Computed values

r²SCAN predicts that the germanium-vacancy pair (Ge<sub>Al</sub>–V<sub>O</sub>) in alpha-Al<sub>2</sub>O<sub>3</sub> (in the q = -1 charge state) (remark: the vacancy's electrons may be shared out unevenly) has a partial charge q from Bader analysis of one Al atom 2.3 Å away from the defect center, the lower in signed value of 2 types there of 1.76 e, a Bader charge of one Al atom 2.3 Å from the defect center (higher value of the 2 types at that distance) of 2.47 e, a ⟨q<sub>Bader</sub>⟩ over 2 O atoms at 2.4 Å from the defect centre of -1.62 e, a QTAIM charge of a single Al atom 2.5 Å away from the defect centre of 2.35 e, a QTAIM charge of a single O atom 2.5 Å away from the defect centre of -1.60 e and a QTAIM charge of a single O atom 2.6 Å away from the defect centre of -1.61 e.